DFT results

r²SCAN+rVV10 gives the etch step (*O)3SiF + ClF3(g) → (*O)2SiF2 + *OClF2 (ClF3 breaking the Si-O back bond) on amorphous SiO2 with 4.1 OH per nm² (at the Si that starts bonded to F at 1.59, O at 1.60, O at 1.61 and O at 1.63 Å, whose 1.63 Å bond breaks, 1.45 nm² cell) (remark: one patch of a glass that a learned potential made; one site of one small amorphous model; the reference surface relaxed to a lower form; the surface is metastable, as it has a lower form) a HOMO level of the slab before the etch step (E_vac = 0) of -8.43 eV, a slab conduction band minimum (CBM) including surface states, relative to vacuum, before reaction of -2.01 eV and a dipole change Δμ per cell along the outward surface normal (adsorbed-product state minus starting surface) of 0.13 e Å.